{"formula": "FeMo", "sg": "R3̄m", "xc": "r²SCAN", "⟨q_Bader⟩(Mo) [e]": 0.22, "⟨q_Bader⟩(Fe) [e]": -0.22}
{"formula": "PtSiV", "sg": "P6₃/mmc", "xc": "r²SCAN", "E_f [eV atom⁻¹]": -0.69}
{"formula": "Al₂CaSr", "sg": "Amm2", "xc": "r²SCAN", "remark": "metallic, and in good metals electrons carry most of the heat", "bulk modulus divided by modulus of rigidity": 1.70, "longitudinal elastic wave velocity (vl) [km s⁻¹]": 4.90, "transverse sound velocity [km s⁻¹]": 2.81, "Debye sound velocity vD [km s⁻¹]": 3.12, "Debye temperature TD [K]": 295, "lower limit of lattice thermal conductivity [W m⁻¹ K⁻¹]": 0.59}
{"formula": "NaSn2", "sg": "C2/m", "xc": "r²SCAN", "bulk modulus divided by modulus of rigidity": 1.69, "longitudinal elastic wave velocity (vl) [km s⁻¹]": 3.29, "transverse sound velocity [km s⁻¹]": 1.89, "Debye sound velocity vD [km s⁻¹]": 2.10, "Debye temperature TD [K]": 203, "lower limit of lattice thermal conductivity [W m⁻¹ K⁻¹]": 0.41}
{"formula": "FeHf₂Zn", "sg": "P4/mmm", "xc": "r²SCAN", "orbital-resolved DOS at EF for Hf 5d (eV⁻¹ per Hf atom)": 0.69, "orbital-resolved DOS at EF for Fe 3d (eV⁻¹ per Fe atom)": 0.53, "orbital-resolved DOS at EF for Zn 3d (eV⁻¹ per Zn atom)": 0.021}
{"formula": "RuV₂W", "sg": "Fm3̄m", "xc": "r²SCAN", "wavelength of the reflectance dip [nm]": 670, "reflectance at the local minimum of the reflection spectrum [%]": 61}
{"formula": "Bi2MgO5", "sg": "P21/c", "xc": "r2SCAN shifted to the HSE06 gap", "calculated absorption edge offset above Eg [eV]": 0.22, "threshold energy for direct absorption of 10 per micrometer [eV]": 2.45, "α at 589 nm (direct transitions only) [per μm]": 0.00, "ideal solar conversion efficiency of a 0.5 micron thick PV cell without phonon-assisted absorption [%]": 14.9}
{"formula": "AgCuAlF6", "sg": "P-31c", "xc": "r²SCAN", "mass per unit volume [g/cc]": 4.41}